We ran r²SCAN+rVV10 on the band of the C-H stretch of CH bonded to two C and Ru (5 modes per cell) at the reacting site after the step O-H* + RuCpEt(CO)2 → O-Ru(C5H5)(CO)2* + C2H6 on SiO2(101) (α-cristobalite, 4.9 single silanols/nm²) (1.6 nm² cell) (remark: such values missed their lab check in r2SCAN+rVV10; the product may have lower forms) and found that its lowest harmonic frequency in the band is 3218 1/cm and its harmonic vibrational frequency of the band's highest mode is 3245 1/cm.
We ran r2SCAN on GaN (F-43m) (in tension along [100], other stresses relaxed) (remark: past the first instability in r2SCAN) and found that its elastic strain energy per atom under a tensile strain of 35% is 889.3 meV atom⁻¹, its elastic strain energy per atom under a tensile strain of 37.5% is 1006.7 meV atom⁻¹, its elastic strain energy per atom under a tensile strain of 40% is 1127.0 meV atom⁻¹, its elastic strain energy per atom under a tensile strain of 42.5% is 1248.6 meV atom⁻¹, its elastic strain energy per atom under a tensile strain of 45% is 1369.6 meV atom⁻¹ and its elastic strain energy per atom under a tensile strain of 47.5% is 1488.4 meV atom⁻¹.
When Zr-site Pt in monoclinic zirconium dioxide (P2_1/c, no. 14) (net spin 0 μB at charge 0 and 1 μB at charge -1) is calculated with HSE06 (remark: one charge is never the lowest (negative U)), the configuration coordinate displacement ΔQ for the 0/-1 transition is 2.25 amu^½ Å and the largest atomic displacement between the 0 and -1 charge states is 0.29 Å.
We ran HSE06 on the Hf–N complex (Hf_{Al}–N_{O}) in α-aluminum oxide (charge -1, spin 1/2, about C1 symmetry, nucleus: O with 3 Al at 1.81 to 1.94 Å and 1 Hf at 2.07 Å, 2.07 Å from the atom with the most spin) and found that its a_iso(¹⁷O) is 2.63 MHz, its ¹⁷O dipolar hyperfine coupling T (A∥ = a_iso + 2T) is -6.89 MHz, its C_Q(¹⁷O) is 2.13 MHz, its asymmetry parameter η is 0.52, its spin density integrated over the atom's Voronoi cell is 0.077 electrons and its N_p↑ − N_p↓ in the atom's PAW sphere is 0.016 electrons.
When F trapped at a vacancy of Mo in MoSi2 (I4/mmm) (F next to 1 Si, including the vacancy's formation, F taken from F2 gas, removed Mo referred to the pure element) is calculated with r2SCAN (remark: not checked against measurements; vacancy energies converge slowly with the cell's size in this crystal), the heat of solution without zero-point correction is 2.05 eV and the solution energy E_sol including zero-point energy is 2.08 eV.
When the reaction ZnEt2 → ZnEt* + Et* (dissociative adsorption) on monolayer MoS2, with one top S in 16 missing (1.40 nm² cell) is calculated with r²SCAN+rVV10, the ZPE contribution to the surface reaction barrier E_a, referenced to the adsorbed reactant is -0.04 eV, the ZPE correction to the apparent activation barrier, measured from the separated reactants is -0.04 eV and the zero-point correction to E_ads before reaction is 0.00 eV.
We ran PBEsol ΔSCF on r²SCAN+rVV10 geometries on an N atom (in NH2; bonded to 2 H, and to 2 W of the surface; one of 2 alike) of the adsorbed product of the step N2H4 → NH2* + NH2* (N2H4 dissociates at its N-N bond) on clean W(110) (coverage 0.88 per nm²) (remark: not checked against measurements; the product may have lower forms) and found that its work-function-corrected N 1s BE shift (adsorbate-free surface Φ added) relative to N bonded to 2 H and N in gas-phase N2H4 is -2.70 eV.
We ran PBEsol on complex of one Ni atom on an Al site and one Al vacancy in Al3Ni (Pnma, no. 62) (remark: the same calculation in r2SCAN missed its lab check on diffusion in compounds; its lowest form is Ni vacancy plus 2 × Ni on Al's site; a lower path may exist; the path runs obliquely to this direction) and found that its migration barrier along b is 1.24 eV, its total diffusion barrier along the b axis including defect formation, at stoichiometry and 300 °C is 3.58 eV, its migration barrier along the b axis relative to the lowest metastable state on the path is 1.07 eV and its saddle-point energy relative to the unreconstructed defect, along b is 0.99 eV.
When the Ta_Ru-N_i pair in ruthenium metal (Ru) (P6_3/mmc, no. 194) (96-site supercell, 3.63 Å apart, sharing 2 host neighbours, N beside 6 Ru) is calculated with RPBE on rescaled r²SCAN geometries (remark: not checked against measurements), the E_bind (> 0 attractive, < 0 repulsive) is 0.075 eV.
When the Be–Zr complex (Be_{Ga}–Zr_{Ga}) in β-gallium(III) oxide (C2/m, no. 12) (charge +1, spin 1/2, on the Ga site with 4 O at a mean 1.84 Å and the Ga site with 6 O at a mean 2.00 Å, about C1 symmetry, nucleus: Ga with 4 O at 1.83 to 1.88 Å, 3.35 Å from the atom with the most spin) is calculated with DD-PBE0 on HSE06 geometries, the ⁶⁹Ga quadrupole coupling constant is 21.9 MHz and the spin density integrated over the atom's Voronoi cell is 0.000 electrons.
We ran HSE06 on r²SCAN geometries on an O atom (bonded to 3 Ga at 1.90 to 1.94 Å) in amorphous In-Ga-Zn oxide (In:Ga:Zn = 1:4:1) (defect-free, quenched sample 7) (remark: such values missed their lab check; a learned potential made the glass) and found that its C_Q (e²qQ/h) of ¹⁷O is 5.66 MHz.
We ran LAK on r²SCAN geometries on an O atom (bonded to 3 In and 1 Ga; to 4 In and 1 Ga without the defect; 3.13 Å from the defect) at interstitial H (charge -1; as H on metal; nearest metals In at 1.8 Å, In at 1.9 Å, In at 2.9 Å, In at 3.0 Å and Ga at 3.7 Å) in amorphous indium gallium oxide with an atomic In:Ga ratio of 2:1 (remark: such values missed their lab check; a learned potential made the glass; usually not the lowest form at this charge) and found that its C_Q (e²qQ/h) of ¹⁷O is 1.83 MHz.